HSE06+D3(BJ) gives ZrTe2 [R-3m] (under 1.5 GPa) (remark: without LO-TO splitting) a highest phonon wavenumber at q = 0 (without LO–TO splitting) of 242 cm^-1.
PBEsol predicts that WMo2 [Fd-3m] (cell parameters taken from WCr2) (remark: without LO-TO splitting) has a highest phonon wavenumber at q = 0 (without LO–TO splitting) of 554 cm^-1.
HSE06+D3 predicts that Mg2Al2S2Se3 [P-3m1] (-4.5% strain applied along the [1-100] axis) (remark: without LO-TO splitting) has a highest phonon wavenumber at q = 0 (without LO–TO splitting) of 589 cm^-1.
PBEsol gives B2NAs [P-4m2] (remark: without LO-TO splitting) a highest phonon wavenumber at q = 0 (without LO–TO splitting) of 836 cm^-1.
PBEsol predicts that SnGe3 [R-3m] (+2% strain applied along the [11-20] axis) (remark: without LO-TO splitting) has a highest phonon wavenumber at q = 0 (without LO–TO splitting) of 263 cm^-1.
PBEsol predicts that GaAl3As4 [P-43m] ((001) plane strained biaxially by -1.5%) (remark: without LO-TO splitting) has a highest phonon wavenumber at q = 0 (without LO–TO splitting) of 382 cm^-1.
HSE06 predicts that Sc6O [P-31m] (-3% uniaxial strain along [0001]) (remark: without LO-TO splitting) has a highest phonon wavenumber at q = 0 (without LO–TO splitting) of 352 cm^-1.
r²SCAN gives Rb3SbTe3 [R3m] (cell parameters taken from Cs3SbTe3) (remark: without LO-TO splitting) a highest phonon wavenumber at q = 0 (without LO–TO splitting) of 165 cm^-1.